| Crystal | System | Functional | Remark | Result |
|---|---|---|---|---|
| low-density a-InGaZnO₄ (ρ = 4.75 g/cm³) | Ga atom (bonded to 4 O at 1.83 to 1.86 Å) (the higher in coupling of 2 such), quenched, defect-free, sample ID 8 | r2SCAN with semicore states | such values missed their lab check; a learned potential made the glass | ⁷¹Ga NMR quadrupolar coupling parameter C_Q -7.5 MHz |
| (110) surface of molybdenum with a 2×1 superstructure of oxygen in threefold hollows at half-monolayer coverage | surface Mo atom (bonded to O and 10 Mo, and to Cl of the adsorbate; 1.1 Å below the adsorbate-free surface's top heavy atom; one of 4 alike) beside reacted Cl2 (split into 2 × Cl (on Mo)), 0.89 nm⁻² coverage | r2SCAN+rVV10 | other products may be lower | molybdenum–oxygen bond length 2.07 Å; shortest Mo–Mo bond length 2.57 Å; longest Mo–Mo bond 3.25 Å; molybdenum–chlorine bond distance to the adsorbate 2.65 Å |
| α-cristobalite SiO₂(101) terminated by 4.9 non-geminal single silanol groups per nm² | reaction O-MoCl4* + H2 → O-MoHCl3* + HCl (co-reactant's ligand exchange; following O-H* + MoCl5 → O-MoCl4* + HCl; the grafted Mo is bonded to one O of the surface), 1.63 nm² simulation cell | HSE06-D3(BJ)//r2SCAN+rVV10 with a ωB97M-V cluster correction | r2SCAN+rVV10 missed its lab check on barriers | ΔE‡_overall, largest rise from any state to a subsequent one, desorption step included 0.69 eV |
| Ta(110) with 0.8 F/nm² on the terrace | etch step *TaOF2 + *F → TaOF3(g) (the Ta is an adatom, and takes F from the terrace), in-plane supercell area: 1.23 nm2 | r2SCAN+rVV10 | not checked against measurements; a higher saddle may lie on the way | max_(i<j) (E_j − E_i) along the reaction path, including desorption 4.07 eV |